Calculated properties

With DFT-r2SCAN, we obtain for VNi14Al (space group P4/mmm) an intraband plasma frequency of 3.22 eV, a r.m.s. Fermi speed of 1.98 ×10⁵ m/s, an interconnect figure of merit ρλ of 13.1 ×10⁻¹⁶ Ω m², a minimum plasma frequency of 2.71 eV, a largest principal value of ωp of 3.44 eV and a ρ × λ (best axis) of 12.3 ×10⁻¹⁶ Ω m².